We ran DFT-PBEsol on a (1 1 0) slab of Mn-Fe-Pt-Ni compound Mn$_4$FePtNi$_4$ (P4/m, no. 83) (film 4.7 angstroms in thickness) and found that its density of states within about 0.2 eV of the Fermi level is 0.588 states/eV per atom, its spin polarisation near the Fermi level is -20.83 % and its largest spin moment on one atom is 3.873 μB.
When the (10-11) surface of Pt2NiSi4 (R-3m) (9.7 Å film) is calculated with DFT-r2SCAN, the density of states within about 0.2 eV of the Fermi level is 0.374 states/eV per atom.